Simulation summary

formula, space group, functional, modulus of rigidity [GPa], Young's modulus [GPa]
thallium indium disulfide-III, -, r2SCAN+rVV10, 27, 70
Ti3GeO8, C222, r2SCAN, 69, 185
C15 CsBi2, -, r2SCAN+rVV10, 13, 33
half-Heusler TaIrGe, -, r2SCAN, 86, 227
Ba3In2O5Cl2, I4/mmm, r2SCAN+rVV10, 38, 98
NaLaMgWO6, P21, r2SCAN+U, 74, 187
Mo23Rh4Al3, P4/nmm, r2SCAN, 114, 298
ThMo6Se8, R-3, r2SCAN, 50, 127